Computed values

formula; symmetry; case; method; mean nearest-neighbour distance [Å]; d_min(Pd–first shell) [Å]; maximum distance from Pd to its first-shell neighbors [Å]
PdSeS; Pca21; +3.38% shear strain between [010] and [001]; PBEsol; 2.278; 2.327; 2.448